ordered NiGe0.25Si0.75 (Pm) by SevenNet-l3i5 (machine-learned potential) => incompressibility 173 GPa
ordered Sn0.2Ge0.1Si0.7 (Imm2) by PET-MAD-S 1.6 (machine-learned potential) => incompressibility 73 GPa